Simulation summary

Compound; Symmetry; Functional; ΔHf [eV per atom]; experimental value
ZnAlAsSe; R3m; r²SCAN+rVV10; -0.72; -
BiRhF8; P-1; r²SCAN+rVV10; -1.90; -
intermetallic ThAu2Hg; Cmcm; DFT-r2SCAN; -0.61; -
Na2MoO4 (sodium molybdenum oxide); Cmcm; DFT-PBEsol; -2.06; Na2MoO4 (Fd-3m): formation enthalpy -1465 kJ/mol, or -2.169 eV/atom (298 K)
Mg2BeCl6 (magnesium beryllium chloride); P-31m; r²SCAN+rVV10; -1.94; -
SmRh6ZnAs3 (samarium rhodium zinc arsenide); P-6m2; DFT-r2SCAN; -0.69; -
Nb3Os; P4/mmm; DFT-r2SCAN; -0.28; -
HfTe3O8; Ia-3; DFT-r2SCAN; -1.77; -
LiNbO3-type PbNiO3; -; r²SCAN+U; -1.15; -
NaLi2LaH6 (sodium lithium lanthanum hydride); Fm-3m; DFT-PBE; -0.41; -
KCaH3 (potassium calcium hydride); Pm-3m; DFT-r2SCAN; -0.48; -
CaAl2Si2-type BaCd2As2; -; r²SCAN+rVV10; -0.80; -